{"compound": "a-InGaZnO (In:Ga:Zn = 5:1:6)", "system": "Zn atom (bonded to 4 O; 3.27 Å from the defect) at an O vacancy holding one H (charge -1; as H on metal; the missing O was bonded to 4 In; nearest metals In at 1.7 Å, In at 2.2 Å, In at 2.3 Å, In at 2.6 Å and In at 3.7 Å)", "method": "LAK on r²SCAN geometries", "remark": "such values missed their lab check; a learned potential made the glass; it may ionize in a larger cell; metals trap two of the electrons, and in HSE06 such forms are almost never as stable as charge +1", "⁶⁷Zn NQCC (C_Q) [MHz]": -19.0}
{"compound": "a-InGaZnO (In:Ga:Zn = 1:3:6)", "system": "Zn atom (bonded to 4 O at 1.89 to 2.00 Å), quenched structure 4, no defects", "method": "r²SCAN with semicore states", "remark": "such values missed their lab check; a learned potential made the glass", "⁶⁷Zn NQCC (C_Q) [MHz]": -27.9}